Computed values

RPA, on RPBE's structures predicts that the (101) surface of Ti4ON (space group I41md) has a ΔE_ads of CO at the RPA level of -3.19 eV.
r²SCAN gives the (211) surface of Pt6ZnIn (space group Fm-3m) a surface energy of 1.7 J/m2.
r²SCAN predicts that a (102) slab of keutschite (AgCu2AsS4) has a surface energy of 0.4 J/m2.
r²SCAN gives tetragonal Ag2CuSbTe4 (space group I-42m, no. 121) a shear modulus of elasticity of 13 GPa and a Young's modulus E of 35 GPa.